DFT-PBEsol predicts that the [3-31]-oriented step edge on the (110) face of MoSi2 (molybdenum disilicide) (C11b structure, unreconstructed, one layer high, from the vicinal (4 3 -3) surface with terraces 7.9 Å wide) has a lowering of the step energy by relaxation (per period) of 276 meV, a number of missing neighbours per period (within 3.13 Å, beyond the terraces') of 6, a step period of 7.82 Å and a step height of 2.26 Å.
DFT-PBEsol gives the close-packed A-type ledge, whose riser is a square microfacet, on the (111) face (nitrogen termination) of TiN (titanium nitride) in Fm-3m, No. 225 (1 ML step without reconstruction, from vicinal (112) (w_terrace = 6.9 Å), 2nd most stable step-edge termination at mid-range μ in PBEsol, CN_min = 3 (Ti), ΔN_N = −1.3 per period referenced to bulk and terraces) a lowering of the step energy by relaxation (per period) of -2076 meV, a number of missing neighbours per period (within 2.53 Å, beyond the terraces') of 0.0, a step period of 2.98 Å and a step height of 2.43 Å.
DFT-PBEsol predicts that the step along [010] on the Al-ended (100) surface of NiAl in Pm-3m (unreconstructed, one layer high, from the vicinal (201) surface with terraces 5.7 Å wide, second lowest-energy edge termination in PBEsol at midway chemical potentials, whose least coordinated atom is Al with 6 neighbours, with 0.5 more Al atoms per period than the crystal and its terraces would have) has a lowering of the step energy by relaxation (per period) of 19 meV, a number of missing neighbours per period (within 2.98 Å, beyond the terraces') of 6, a step period of 2.86 Å and a step height of 2.86 Å.
DFT-PBEsol predicts that the [1-12]-oriented step edge on the (110) face of Cu (copper) in Fm-3m, No. 225 (unreconstructed, monatomic step, from vicinal (11 9 -1), terrace width 10.3 Å) has a lowering of the step energy by relaxation (per period) of 14 meV, a number of missing neighbours per period (within 3.03 Å, beyond the terraces') of 1, a step period of 4.37 Å and a step height of 1.26 Å.